First-principles data

According to SevenNet-0 (machine-learned potential), IrCuAl2 (space group P63mc) (+1.2% uniaxial strain along [1-100]) has a V/N of 15 A^3/atom. At the DFT (PBE) level, natrite (Na2CO3) ((001) plane strained biaxially by +0.75%) (remark: doubtful) shows a reciprocal of the direction-averaged inverse hole effective mass of 3.262 mₑ. According to PBE+D3(BJ), AuAlPCl (space group No. 160) has a theoretical electronic band gap of 0.0 eV. At the DFT (PBE) level, a sheet of Mn2SeTe shows a total magnetic moment per atom of 0.7 μB per atom. At the r2SCAN+rVV10 level, KLaInTaO6 (space group P4mm) (remark: doubtful) shows a me* of 0.46 mₑ. At the GW (G₀W₀@PBE) level, macedonite (PbTiO3) shows a theoretical electronic band gap of 3.2 eV. At the DFT (PBEsol) level, HfNb2TiO8 (space group Cmm2) (+4.5% biaxial strain in the (010) plane, other dimensions held) (remark: doubtful: the average over energy may be far from the value at the Fermi level itself, and can even change the other way) shows a DOS within ~0.4 eV of EF of 0.480 states/eV per atom. At the r2SCAN meta-GGA level, beta-tridymite SiO2 (uniaxial [11-20] strain of -1.2%) shows a theoretical electronic band gap of 6.0 eV. As measured, unstrained SiO2 (amorphous, fused silica) has a band gap of 9.0 eV (298 K). According to PBE0@PBE, reidite-type HfSiO4 has a theoretical electronic band gap of 7.6 eV. Experiment gives HfSiO4 (amorphous) a band gap of 6.0 eV. According to DFT (PBEsol), LaCuSTe (space group No. 14) ((010) plane strained biaxially by -1.5%) has an E_strain of 4.224 meV atom⁻¹ and a mean in-plane stress (negative in compression) of -1.969 GPa. At the DFT (PBE) level, ordered YSc0.5In0.5N2 (space group No. 160) (P = 16 GPa) shows a theoretical direct band gap of 1.398 eV. According to DFT (PBE), ScAlO3 (space group No. 161) (remark: doubtful) has a me* of 2.86 mₑ.